Calculated properties

Formula  Case  Theory  Shortest Zr-O distance to the leaving ligand in the reactant [Å]  Longest Zr-O distance to the leaving ligand in the reactant [Å]  Total Wiberg-Mayer bond order to the leaving ligand  Bader charge on the leaving ligand in the reactant [e]  Electronic dissociation energy to unrelaxed fragments [kJ/mol]
gas-phase reaction Zr(NMe2)3(hfac) → Zr(NMe2)3 + hfac  hfac: hexafluoroacetylacetonato  PBE0-D3(BJ)  2.225  2.280  0.70  -0.82  597